Formula & Space group & Case & Functional & Remark & Germanium-73 hyperfine tensor eigenvalue closest to zero [MHz] & Intermediate-magnitude principal value of the ⁷³Ge hyperfine tensor [MHz] & Largest-magnitude principal value of the ⁷³Ge hyperfine tensor [MHz] \\
\hline
wurtzite AlN & P63mc & Ge on Al's site next to Zr on Al's site, charge -1, spin 1/2, about Cs symmetry, nucleus: Ge with 3 N at 1.98 to 2.00 Å and 1 Zr at 2.60 Å, part of the defect, 2.6 Å from the atom with the most spin & HSE06 & the isotropic part lacks core polarization & 60.3 & 70.0 & 74.2 \\